DFT results

[MACE-MPA-0 (machine-learned potential)] Pb3Sn2SeSTe3 (#5): maximum phonon frequency at Γ (simulation cell) = 176.3 cm⁻¹
[PBEsol] Cd4Te3S (P-43m): maximum phonon frequency at Γ (simulation cell) = 239.5 cm⁻¹, enthalpy of mixing ΔH_mix from the F-43m end members CdS and CdTe = 25.75 meV per atom
[r²SCAN+D3(BJ)-ATM] NaCl-type magnesium selenide: maximum phonon frequency at Γ (simulation cell) = 227.2 cm⁻¹
[SevenNet-0 (machine-learned potential)] PdCo6AgIn4 (#25): maximum phonon frequency at Γ (simulation cell) = 242.7 cm⁻¹
[MACE-MPA-0 (machine-learned potential)] LuScY2O6 (Cm): maximum phonon frequency at Γ (simulation cell) = 624.8 cm⁻¹
[GFN1-xTB (tight binding)] Si3C (#42) (remark: doubtful: it relaxed to a cell whose proportions differ from the given one's by over 8%): maximum phonon frequency at Γ (simulation cell) = 593.5 cm⁻¹, ΔE_mix vs. I4/mmm Si and I4/mmm C = 141.4 meV per atom
[r²SCAN] HfTiSnSiO8 (#119): maximum phonon frequency at Γ (simulation cell) = 982.3 cm⁻¹
[rigid-ion Morse (force field)] Sr4ZrSn3O12 (P4/m): maximum phonon frequency at Γ (simulation cell) = 892.2 cm⁻¹
[PBEsol] BaSrZrTiO6 (#216): maximum phonon frequency at Γ (simulation cell) = 808.1 cm⁻¹, G_VRH = 100.0 GPa, E_Hill = 251.8 GPa, Poisson's ratio from the Hill-averaged bulk and shear moduli = 0.258, longitudinal sound speed in the polycrystalline material = 7.281 km s⁻¹, shear sound speed (polycrystalline) = 4.157 km s⁻¹
[PBE] Mg3ZnS4 (P-43m): maximum phonon frequency at Γ (simulation cell) = 332.5 cm⁻¹, enthalpy of mixing ΔH_mix from the F-43m end members ZnS and MgS = 8.740 meV per atom
[SevenNet-l3i5 (machine-learned potential)] CuNiSeS (P3m1): maximum phonon frequency at Γ (simulation cell) = 333.2 cm⁻¹
[PBEsol] Ca4Ti2SiGeO12 (#139): maximum phonon frequency at Γ (simulation cell) = 933.2 cm⁻¹
[PET-OMat-S (machine-learned potential)] Ge2BiSb3Te5Se3 (#8): maximum phonon frequency at Γ (simulation cell) = 205.7 cm⁻¹
[r²SCAN] WSeS (tungsten sulfoselenide), freestanding sheet: maximum phonon frequency at Γ (simulation cell) = 410.4 cm⁻¹
[rev-vdW-DF2] Ni3PtO8 (#164): maximum phonon frequency at Γ (simulation cell) = 611.0 cm⁻¹, enthalpy of mixing ΔH_mix from the P-3m1 end members NiO2 and PtO2 = 18.05 meV per atom, hole eff. mass (directional harmonic avg.) = 2.920 m_e
[PBEsol] Ca3MgF8 (#221): maximum phonon frequency at Γ (simulation cell) = 417.6 cm⁻¹
[GFN1-xTB (tight binding)] InAs (indium arsenide): maximum phonon frequency at Γ (simulation cell) = 226.5 cm⁻¹
[r²SCAN] Ga2TeSe, freestanding sheet: maximum phonon frequency at Γ (simulation cell) = 293.1 cm⁻¹
[PET-MAD-S 1.6+D3(BJ) (machine-learned potential)] zinc-blende mercury selenide: maximum phonon frequency at Γ (simulation cell) = 168.8 cm⁻¹
[PBEsol] Ti2SiO6 (#5): maximum phonon frequency at Γ (simulation cell) = 1049 cm⁻¹, enthalpy of mixing ΔH_mix from the P3221 end members SiO2 and TiO2 = 4.522 meV per atom
[PBEsol] rock-salt PbSe (Fm-3m): maximum phonon frequency at Γ (simulation cell) = 90.89 cm⁻¹
[PBE] LiO4Cl (Cmcm): maximum phonon frequency at Γ (simulation cell) = 1078 cm⁻¹
[LDA] SiC3 (#115): maximum phonon frequency at Γ (simulation cell) = 1076 cm⁻¹
[SevenNet-0+D3(BJ) (machine-learned potential)] SrCaPbSnO6 (Cm): maximum phonon frequency at Γ (simulation cell) = 651.7 cm⁻¹